{"compound": "Cr5Si", "space_group": "Cmmm, orthorhombic", "system": "under 5 GPa pressure", "method": "DFT (PBEsol)", "remark": "doubtful", "average DOS within approximately ±0.2 eV of the Fermi level [states/eV per atom]": 0.706, "electron spin polarization in an energy window around EF [%]": -9.36, "maximum local spin moment [Bohr magnetons]": 0.886}
{"compound": "CoGaO6Sr", "space_group": "P312, trigonal", "method": "r2SCAN meta-GGA", "crystal density [g/cm3]": 4.436, "average nearest-neighbor distance ⟨dNN⟩ [Å]": 1.910, "unit-cell parameter a [Å]": 5.016, "c-axis length [Å]": 5.364, "average of the 6 shortest interatomic distances from the Co site [Å]": 1.817}
{"compound": "BiGeSbTe4", "space_group": "Cm, monoclinic", "system": "-1.2% (100) biaxial strain", "method": "r²SCAN+rVV10", "cell volume per atom [Å³/atom]": 32}
{"compound": "C6H4BCl3N2Te", "space_group": "C2/m", "method": "HSE06+D3(BJ)", "electron effective mass [m_0]": 1.86}